First-principles data

formula; case; functional; remark; result
reaction of Ta(NH₂)₂Br₃ with NH₃ to form Ta(NH₂)₃Br₂ and HBr in the gas phase; -; ωB97X-D3(BJ); -; "activation entropy at 298 K and 1 bar (from separated reactants, singlet path) -152.3 J/(mol K); zero-point contribution to the activation enthalpy (from separated reactants, singlet path) -5.6 kJ/mol"
gas-phase reaction ZrCl3(OiPr) → ZrHCl3 + Me2CO; -; PBE0-D3(BJ); "not checked against measurements; the saddle lies below the separated products; a structure keeps a stray imaginary mode"; activation entropy at 298 K and 1 bar (one step) 0 J/(mol K)
gas-phase abstraction Mo((CH3)3CN)2Cl2 + H → Mo(CH3C(CH2)(CH3)N)((CH3)3CN)Cl2 + H2; -; ωB97X-D3(BJ); -; "activation entropy at 298 K and 1 bar (from separated reactants, doublet path) -91.2 J/(mol K); zero-point contribution to the activation enthalpy (from separated reactants, doublet path) -6.1 kJ/mol"
the gas-phase protolysis InCp + N2H4 → In(NH2NH) + CpH; -; ωB97X-D3(BJ); -; "activation entropy at 298 K and 1 bar (from separated reactants, singlet path) -141.8 J/(mol K); zero-point contribution to the activation enthalpy (from separated reactants, singlet path) -11.8 kJ/mol"
Sn(CH₂)(CH₃)₃ + NH₃ abstraction channel of the gas-phase Sn(CH₃)₄ + NH₂ reaction; -; ωB97X-D3(BJ); -; "activation entropy at 298 K and 1 bar (from separated reactants, doublet path) -120.2 J/(mol K); zero-point contribution to the activation enthalpy (from separated reactants, doublet path) -2.1 kJ/mol"
the gas-phase silylation Ni(tmeda)Cl2 + SiH4 → Ni(tmeda)(SiH3)Cl + HCl; tmeda: tetramethylethylenediamine; ωB97X-D3(BJ); -; "activation entropy at 298 K and 1 bar (from separated reactants, triplet path) -147.7 J/(mol K); zero-point contribution to the activation enthalpy (from separated reactants, triplet path) -0.7 kJ/mol"
the gas-phase ligand exchange SiF4 + Si(CH3)3(N(CH3)2) → SiF3N(CH3)2 + SiF(CH3)3; -; ωB97X-D3(BJ); -; "activation entropy at 298 K and 1 bar (from separated reactants, singlet path) -204.2 J/(mol K); zero-point contribution to the activation enthalpy (from separated reactants, singlet path) 10.7 kJ/mol"
Ti(CH₃CH(CH₃)O)4(g) + HCOOH(g) → Ti(CH₃CH(CH₃)O)3(HCOO)(g) + CH₃CH(CH₃)OH(g); -; ωB97X-D3(BJ); -; "activation entropy at 298 K and 1 bar (from separated reactants, singlet path) -192.6 J/(mol K); zero-point contribution to the activation enthalpy (from separated reactants, singlet path) -2.7 kJ/mol"
gas-phase protolysis W((CH3)3CN)2(N(CH3)2)2 + N2H4 → W((CH3)3CN)2(N(CH3)2)(NH2NH) + HN(CH3)2; -; ωB97X-D3(BJ); -; "activation entropy at 298 K and 1 bar (from separated reactants, singlet path) -198.9 J/(mol K); zero-point contribution to the activation enthalpy (from separated reactants, singlet path) -2.1 kJ/mol"
oxidative addition Ru(C₆H₆)(g) + HBr(g) → RuH(C₆H₆)Br(g); -; ωB97X-D3(BJ) (ωB97X-V for some structures); spin-contaminated; "activation entropy at 298 K and 1 bar (from separated reactants, singlet path) -110.6 J/(mol K); zero-point contribution to the activation enthalpy (from separated reactants, singlet path) 1.2 kJ/mol"
oxidative addition MoBr₄(g) + CH₃OH(g) → MoH(CH₃O)Br₄(g); -; ωB97X-D3(BJ); spin-contaminated; "activation entropy at 298 K and 1 bar (from separated reactants, singlet path) -163.5 J/(mol K); zero-point contribution to the activation enthalpy (from separated reactants, singlet path) -9.7 kJ/mol"
the gas-phase insertion MoCp2Cl2 + SiH2 → Mo(SiH2Cl)Cp2Cl; -; ωB97X-D3(BJ); spin-contaminated; "activation entropy at 298 K and 1 bar (from separated reactants, singlet path) -170.0 J/(mol K); zero-point contribution to the activation enthalpy (from separated reactants, singlet path) 6.7 kJ/mol"